Calculated properties

| Compound | Symmetry | System | Method | Remark | Result | measured |
|---|---|---|---|---|---|---|
| CdPb4S5 | I4/mmm | - | DFT-HSE06 | - | calculated direct band gap 1.389 eV; direction-averaged hole mass mh (harmonic mean) 0.246 m0 | - |
| lutetium(III) bromide (LuBr3) | P6_3/m, #176 | - | DFT-HSE06 | - | calculated direct band gap 4.473 eV | - |
| Ga3Al2P4Sb | Imm2, #44 | +4.5% biaxial strain parallel to (001) | SCAN | - | calculated direct band gap 0.872 eV | - |
| Zr2TiS6 | P-31m, #162 | - | DFT-HSE06 | - | calculated direct band gap 1.901 eV | - |
| ordered AlP0.25As0.75 | Amm2, #38 | at the lattice parameters of Ga4PAs3 | B3PW91 | - | calculated direct band gap 2.671 eV | - |
| C18H10F3NO6S4 | P-1, #2 | - | HSE06+D3(BJ) | - | calculated direct band gap 1.794 eV | - |
| Rb2Li2SeTe | P4mm, #99 | - | MN12-SX | - | calculated direct band gap 2.662 eV | - |
| C2Cl16Si6 | P-1, #2 | under 3 GPa pressure | PBEsol+D3(BJ) | - | calculated direct band gap 4.372 eV | - |
| zinc-blende magnesium selenide | F-43m, #216 | -3% biaxial strain parallel to (001) | DFT-HSE06 | - | calculated direct band gap 3.646 eV; median energy of optical transitions 7.451 eV; elastic strain energy 7.778 meV atom⁻¹; half-trace of the in-plane stress tensor (compression negative) -1.635 GPa | unstrained MgSe (zinc blende, F-43m): band gap = 4.05 eV (300 K) |
| HHgOF | Pmn21 | - | QSGW | - | calculated direct band gap 3.277 eV | - |
| Sn6SSeTe4 | P-3m1, #164 | - | LC-ωPBE | doubtful: the run may have ended in a false, metastable or unconverged electronic or spin state | calculated direct band gap 0.793 eV | - |
| SiAsS3 | C2/m, #12 | - | DFT (LDA) | - | calculated direct band gap 1.578 eV | - |
| C4MnNS5 | C2/c, #15 | - | HSE12s | - | calculated direct band gap 1.974 eV | - |
| Ruddlesden–Popper K3Cd2F7 | I4/mmm | - | DFT-r2SCAN | - | calculated direct band gap 5.280 eV | - |
| MgCdSSe | R3m, #160 | uniaxial strain ∥ [0001]: -0.75% | DD-r²SCANH | - | calculated direct band gap 2.911 eV | - |
| Be2F3I | Cm, #8 | uniaxial strain ∥ [010]: +1.5% | PBEsol+D3(BJ) | - | calculated direct band gap 4.832 eV | - |